single W adatom on W(110) under 3% biaxial tensile strain / r²SCAN+rVV10 / d_min(adatom–W) at the saddle point of the lowest-energy hopping path: 2.39 Å / height above the topmost atom of the clean surface at the saddle point of the lowest-barrier hop: 1.85 Å / Bader charge at the transition state of the lowest-barrier hop: -0.18 e / abs(μ_spin) on the adatom (Hirshfeld, easiest-hop saddle): 0.00 μB